Task: estimate the GFN1-xTB (tight binding) result for orthorhombic ordered Mo$_{0.75}$W$_{0.25}$S$_2$ in Imm2 ([100] axis strained uniaxially by +1%) (remark: doubtful: it relaxed to a cell whose proportions differ from the given one's by over 8%).
Answer: m$_e$* 0.82 m_0